Calculated properties

| formula | case | functional | remark | result |
|---|---|---|---|---|
| hydrogenated amorphous silicon carbide (SiC:H) with 42% H (modelled as Si40C44H60) | reaction Si-H + HBr → Si-Br + H2 of one molecule with one Si-H bond, at one 1.49 Å bond picked as typical, with the attacked Si bonded to 2 H and 2 C, and the leaving H to 1 Si, with the molecule beside it, before it reacts | r2SCAN+rVV10 | the glass is a bond-switching model | Bader effective charge of the Si being attacked 2.69 e; net Bader charge on the departing H -0.67 e; QTAIM charge of the molecule's Br atom -0.17 e; atoms-in-molecules (AIM) net charge of the transferred hydrogen 0.16 e |
| amorphous Si2N2O | reaction Si-O + CH3OH → Si-OCH3 + H-O of one molecule with one Si-O bond, at one 1.64 Å bond picked as typical, with the attacked Si bonded to 1 O and 3 N, and the leaving O to 2 Si at an angle of 114° to the bond, before the molecule comes | r2SCAN+rVV10 | a learned potential made the glass | Bader effective charge of the Si being attacked 3.15 e; net Bader charge on the departing O -1.63 e |